Calculated properties

[LDA] perovskite-phase KTaO₃, (110) film at -2% biaxial strain, space group Cmmm, pseudocubic axes a ≤ b (remark: the same calculation in r2SCAN+rVV10 missed its lab check; functionals disagree on whether it's polar; r2SCAN+rVV10 missed a lab check of how strain shifts anatase's soft mode; the soft mode is very sensitive to the pseudopotentials): soft-mode frequency (E ∥ a) = 37 cm^-1, soft-mode frequency along the b axis = 37 cm^-1, soft TO mode frequency for E ∥ c = 171 cm^-1, ratio of the soft-mode dielectric strength to the ionic permittivity along a = 0.79, relative weight of the soft mode in the phonon part of the permittivity (E ∥ b) = 0.79, relative weight of the soft mode in the phonon part of the permittivity (E ∥ c) = 0.40
[rev-vdW-DF2] the reaction Mo(NH2)(CO)4* → Mo(CO)4* + NH2* on Mo/N-terminated β-Mo2N(001) (remark: this method puts whole depositions too far uphill; a ligand is bound by another atom than usual; a bond is so stretched that an adsorbate may be little more than its pieces): reaction energy relative to isolated adsorbed species, without coadsorbate interactions = 0.40 eV
[LAK on r2SCAN geometries] F-43m phase of BAs with Mg-for-B substitution at 3.12% of the B positions (doping level 1.1×10²¹ cm⁻³), periodic array of neutral dopants, at the undoped r2SCAN lattice, no spin-orbit coupling (remark: not checked against measurements): free-hole-to-acceptor ratio p/N_A = 1
[HSE06 on r2SCAN geometries] a-In–Ga–Zn–O with cation ratio In:Ga:Zn = 1:2:1, O atom (bonded to 2 Ga and 1 Zn at 1.84 to 1.94 Å), defect-free, quenched sample 5 (remark: such values missed their lab check; a learned potential made the glass): oxygen-17 quadrupolar coupling C_Q = 6.27 MHz
[HSE06 on r2SCAN geometries] amorphous oxide of In and Zn in the atomic ratio 1:5, O atom (bonded to 4 Zn at 1.92 to 2.11 Å) (the higher in coupling of 2 such), defect-free, quenched sample 6 (remark: such values missed their lab check; a learned potential made the glass; the sign means little, as η is near 1): oxygen-17 quadrupolar coupling C_Q = 2.42 MHz
[r2SCAN+rVV10] free-standing (010) slab of polar orthorhombic (Pca21) ZrO₂ with 6 cation layers, polar axis c, 2×1 cell, bare, doped with 2 N for O and 1 O vacancy per 54 Å² cell, dopants in the second cation layer (remark: this method missed its lab check; the doped film is only metastable; includes a rearrangement of a face with the dopants in the middle): E_seg relative to the film center (negative favors segregation) = -0.107 eV per N
[harmonic transition-state theory on rev-vdW-DF2] reaction Ti(Cp)* → Ti(cyclo[CCHCHCHCH])* + H* on Si/Ti-terminated Ti5Si3(0001) (remark: this method missed its lab check on barriers): lg(k_fwd/s⁻¹) at 200 °C = 5.8, lg(k_fwd/s⁻¹) at 300 °C = 6.9, lg(k_fwd/s⁻¹) at 400 °C = 7.7
[r2SCAN+rVV10] adsorbate-free Mo (110) facet, Ru atom (bonded to 7 C, and to 3 Mo of the surface) of intact adsorbed (2,4-dimethylpentadienyl)(ethylcyclopentadienyl)ruthenium, coverage 0.89 per nm² (remark: partly dissociated, with a bond stretched by over 18%): minimum Ru–C bond length = 2.24 Å, d_max(Ru–C) = 2.42 Å, shortest Ru–Mo bond length to the surface = 2.51 Å, d_max(Ru–Mo) to the surface = 2.90 Å, vertical offset Δz from the highest non-H atom of the pre-adsorption surface = 2.1 Å
[rev-vdW-DF2] atomic sulfur incorporated interstitially just below the Si-terminated (10-12) facet of NbSi₂, 1.0 S atoms/nm², most stable site up to 2.15 Å deep (remark: a host atom moved far off its site; metastable, as a structure with a displaced host atom lies over 1 eV lower): z(S) − z(top atoms of clean surface) = -2.28 Å, shortest S–Si distance = 2.24 Å, shortest S–Nb distance = 2.30 Å, net Bader charge of S = -1.35 e
[r2SCAN] Cl-doped anatase TiO₂ (I41/amd) with 3.12% of the O sites substituted (1.8×10²¹ cm⁻³), periodic array of neutral dopants, at the undoped r2SCAN lattice, site symmetry m, no spin-orbit coupling (remark: the same calculation in HSE06 missed its lab check): calculated energy gap change of the dopant-free host with an equal number of excess electrons in a homogeneous neutralizing background = 0.085 eV, conductivity effective mass of the undoped host with an equal electron concentration in jellium = 1.11 m0, bare plasma frequency ω_p of the dopant-free host with equally many electrons in jellium = 1.51 eV
[r2SCAN ΔSCF on r2SCAN+rVV10 geometries] clean β-Ga₂O₃(010) surface, surface Ga atom (bonded to 5 O; 1.8 Å below the adsorbate-free surface's top heavy atom) beside reacted SiH2I2 (split into SiH2 (on O) and 2 × I (on Ga)), coverage 0.73 per nm² (remark: its lab check passed, but had no case like this; the surface is metastable, as it has a lower form; other products may be lower): Ga 2p3/2 binding energy shift relative to the substrate peak = 0.72 eV, ΔBE_initial(Ga 2p3/2) vs. substrate peak = 0.76 eV, relaxation contribution to the Ga 2p3/2 chemical shift with respect to the substrate peak = -0.04 eV
[scalar-relativistic MP2] pair of neutral La and Re atoms in vacuum, lowest electronic state found, head-on collision, by centre-of-mass energy (remark: not checked against measurements; lacks spin-orbit coupling, which matters here; far from CCSD(T), as second order isn't enough): distance of closest approach r_0 at E = 1 eV = 1.769 Å, distance of closest approach r_0 at E = 3 eV = 1.723 Å, distance of closest approach r_0 at E = 10 eV = 1.622 Å, distance of closest approach r_0 at E = 30 eV = 1.462 Å